Simulation summary

AuGaAlSb3 (Imm2, No. 44) by PW91 → V/N 30.6 Å³/atom
CaCu5-type YCo5, -0.5% biaxial strain in the (0001) plane by LDA → N(E) within ~0.2 eV of E_F 1.748 states/eV per atom, spin polarisation of the electronic states near the Fermi level -63.30 %, maximum spin magnetic moment on a single atom 1.399 Bohr magnetons; vs experimental value: unstrained YCo5 (CaCu5 type, P6/mmm): ordered moment = 1.72 μB (for Co, 3g site, neutron diffraction)